Simulation summary

With r2SCAN-D4//ωB97X-D3(BJ), we obtain for the gas-phase dissociative ionization e⁻ + AsMe2(OiPr) → AsMe(OiPr)⁺ + CH3 + 2 e⁻ (remark: not checked against measurements) a thermochemical threshold energy at 0 K of 9.60 eV.
With ωB97M-V//ωB97X-D3(BJ), we obtain for the gas-phase ion-pair formation e⁻ + Ti(C5Me5)H3 → Ti(C5Me5)H2⁺ + H⁻ + e⁻ (remark: not checked against measurements) a thermochemical threshold energy at 0 K of 8.18 eV.
Calculations on the gas-phase dissociative ionization e⁻ + LaEt2(OH) → LaEt(OH)⁺ (rearranged) + C2H5 + 2 e⁻ with B2GP-PLYP-D3(BJ)//ωB97X-D3(BJ) (remark: not checked against measurements) yield a thermochemical threshold energy at 0 K of 7.33 eV.
With CCSD(T)//ωB97X-D3(BJ), we obtain for the gas-phase ion-pair formation e⁻ + Nb(NtBu)F → NbF⁻ + NtBu⁺ (rearranged) + e⁻ (remark: not checked against measurements; some of this molecule's thresholds have a large triples correction; a ground state's spin is unsure) a thermochemical threshold energy at 0 K of 10.75 eV.
Calculations on the gas-phase dissociative ionization e⁻ + CuCl(C2Me2) → Cu(C2Me2) + Cl⁺ + 2 e⁻ (C2Me2: 2-butyne) with CCSD(T)//ωB97X-D3(BJ) (remark: not checked against measurements) yield a thermochemical threshold energy at 0 K of 18.07 eV.
Calculations on the gas-phase dissociative ionization e⁻ + BMe3(SMe2) → BMe3⁺ + Me2S + 2 e⁻ with B2GP-PLYP-D3(BJ)//ωB97X-D3(BJ) (remark: not checked against measurements) yield a thermochemical threshold energy at 0 K of 10.09 eV.
With r2SCAN-D4//ωB97X-D3(BJ), we obtain for the gas-phase dissociative electron attachment e⁻ + SeCl(OtBu) → SeCl⁻ + OtBu (remark: not checked against measurements) a thermochemical threshold energy at 0 K of -0.05 eV.
With PBE0-D3(BJ)//ωB97X-D3(BJ), we obtain for the dissociative attachment process e + BH2(NiPr2) → H + BH(NiPr2)⁻ in the gas phase (remark: not checked against measurements) a thermochemical threshold energy at 0 K of 4.45 eV.